Simulation summary

interstitial O near the interface of SiO2 on Si(001) (model 2) (5.7 Å into the amorphous SiO2 from interface 2, bonded to 1 O + 1 Si at charge 0, bonded to 2 Si at charge -2) was studied in HSE06 hybrid DFT (remark: one site in one model; a metastable level; this method missed its lab check), where its ε(-1/-2) − E_VBM, a-SiO2 equals 4.12 eV and its (-1/-2) charge transition level below the CBM of amorphous SiO2 equals 3.36 eV.